{"formula": "ordered GaSe₀.₅Te₀.₅", "case": "freestanding sheet", "xc": "GGA-PBEsol", "remark": "doubtful", "CBM depth below vacuum [eV]": 4.17}
{"formula": "InBNSb", "sg": "#160", "case": "point defect Sb_In⁰, supercell size: 28 atoms", "xc": "GGA-PBEsol", "mean radial shift ⟨Δr⟩ of the defect's first neighbours (negative if inward) [Å]": 0.224, "max. displacement of host atoms [Å]": 0.234}
{"formula": "K₂RhF₆ (potassium rhodium fluoride)", "sg": "#164", "case": "(101̄0) surface plane, 4.9 Å thick", "xc": "GGA-PBEsol", "WF [eV]": 5.04}
{"formula": "Mg₂ZnCdTe₄ (magnesium zinc cadmium telluride)", "sg": "#6", "xc": "HSE", "calculated energy gap [eV]": 2.17}
{"formula": "SnGeSi2O8", "sg": "Cmm2", "case": "neutral O vacancy (next to 1 Ge, 1 Si and 1 Sn), 24-atom cell", "xc": "GGA-PBE", "calculated widest band gap in the vicinity of the Fermi level [eV]": 1.982, "calculated E_LUMO − E_HOMO [eV]": 1.982}
{"formula": "In₂GaAl₂N₅ (indium gallium aluminum nitride)", "sg": "#160", "case": "point defect In_Al⁰ (site 1 of 2), supercell size: 30 atoms", "xc": "GGA-PBEsol", "mean radial shift ⟨Δr⟩ of the defect's first neighbours (negative if inward) [Å]": 0.205, "max. displacement of host atoms [Å]": 0.220}
{"formula": "NbSiAs", "sg": "P4/nmm", "case": "(100) surface, 10.4 Å film", "xc": "GGA-PBE", "WF [eV]": 4.29}
{"formula": "NiSn intermetallic", "sg": "#62", "xc": "r2SCAN+rVV10", "formation enthalpy [eV atom⁻¹]": -0.18, "measured": "NiSn (phase not stated): formation enthalpy -62.7 kJ/mol (298 K)"}
{"formula": "InBi₂SbTe₆", "case": "point defect V_Te⁰ (next to 4 Bi, 1 In and 1 Sb) in a sheet, 20-atom supercell, referenced to the pure elements", "xc": "GGA-PBEsol", "remark": "doubtful: it includes the strain energy of another functional's geometry", "formation energy [eV]": 1.66}
{"formula": "TiSiO₄", "sg": "#109", "xc": "RPBE", "calculated energy gap [eV]": 1.60}
{"formula": "wurtzite MgTe", "sg": "P63mc", "case": "(10-10) surface, 15.8 Å film", "xc": "GGA-PBEsol", "CBM depth below vacuum [eV]": 3.47}
{"formula": "Ga₅InAs₂Sb₄", "sg": "#156", "case": "point defect V_As⁰ (next to 1 Ga and 3 In), 36-atom supercell, referenced to the pure elements", "xc": "PBEsol+D3(BJ)", "remark": "doubtful: it includes the strain energy of another functional's geometry", "formation energy [eV]": 2.42}